Relaxed structures from a DFT study of the gas-phase abstraction Nb(N(CH3)2)5 + CH3 → Nb(CH3NCH2)(N(CH3)2)4 + CH4

They can include metastable forms and fragments. Learned potentials proposed many of the starting structures.

A free molecule (10 C, 29 H, 5 N and 1 Nb atoms, doublet), relaxed in ωB97X-D3(BJ):
45
pbc="F F F"
Nb -0.137 -0.009 -0.044
C 2.458 2.079 -0.104
H 3.469 2.468 0.1
H 1.728 2.702 -0.634
N 2.098 0.925 0.263
C 3.041 0.083 0.985
H 2.587 -0.199 1.945
H 4.009 0.586 1.157
H 3.196 -0.842 0.415
C 2.028 -1.322 -1.888
H 2.916 -1.905 -1.564
H 2.33 -0.269 -1.984
H 1.768 -1.687 -2.903
N 0.912 -1.459 -0.979
C 0.542 -2.854 -0.815
H -0.322 -2.949 -0.14
H 0.264 -3.324 -1.781
H 1.374 -3.452 -0.391
C -0.557 -1.075 2.763
H -0.935 -1.873 2.105
H 0.255 -1.507 3.385
H -1.379 -0.799 3.454
N -0.093 0.056 1.983
C 0.385 1.123 2.831
H 0.715 1.983 2.229
H 1.234 0.814 3.48
H -0.413 1.484 3.512
C -2.403 -1.413 -1.497
H -2.843 -2.418 -1.334
H -1.553 -1.527 -2.188
H -3.174 -0.802 -2.009
N -1.97 -0.804 -0.255
C -3.086 -0.59 0.644
H -3.885 0.016 0.171
H -2.756 -0.061 1.55
H -3.552 -1.547 0.959
C -1.491 2.592 -0.479
H -2.47 2.447 -0.979
H -1.637 2.395 0.597
H -1.219 3.663 -0.581
N -0.467 1.72 -1.014
C -0.284 1.859 -2.44
H 0.462 1.133 -2.804
H -1.222 1.687 -3.007
H 0.079 2.872 -2.716

The reactants' complex (11 C, 33 H, 5 N and 1 Nb atoms, doublet), relaxed in ωB97X-D3(BJ):
50
pbc="F F F"
Nb 0.085 0.26 -0.231
C -1.156 -2.438 -1.309
H -0.713 -3.398 -0.974
H -1.616 -2.623 -2.3
H -1.948 -2.169 -0.599
N -0.159 -1.392 -1.375
C 0.932 -1.777 -2.257
H 1.717 -1.007 -2.271
H 1.401 -2.731 -1.948
H 0.564 -1.913 -3.293
C 2.959 0.28 0.676
H 3.281 0.213 1.735
H 3.83 0.001 0.051
H 2.724 1.334 0.472
N 1.824 -0.574 0.385
C 2.111 -1.954 0.7
H 3.019 -2.308 0.171
H 2.294 -2.103 1.785
H 1.27 -2.599 0.413
C -2.749 0.344 -1.245
H -2.127 0.472 -2.142
H -3.437 1.211 -1.184
H -3.372 -0.559 -1.402
N -1.932 0.253 -0.051
C -2.746 0.05 1.124
H -3.313 -0.903 1.074
H -2.125 0.024 2.029
H -3.494 0.86 1.241
C 1.145 2.94 -1.2
H 2.127 3.068 -1.694
H 1.296 3.018 -0.115
H 0.5 3.783 -1.516
N 0.546 1.664 -1.548
C 0.321 1.546 -2.978
H -0.121 0.572 -3.226
H -0.364 2.337 -3.34
H 1.27 1.643 -3.54
C 0.661 0.88 2.823
H -0.139 0.684 3.566
H 1.296 1.686 3.243
H 1.272 -0.026 2.734
N 0.113 1.254 1.538
C -0.723 2.438 1.668
H -1.538 2.297 2.405
H -0.121 3.303 2.008
H -1.185 2.7 0.705
C -0.871 -2.66 2.296
H -0.367 -1.702 2.432
H -1.959 -2.701 2.23
H -0.284 -3.579 2.233
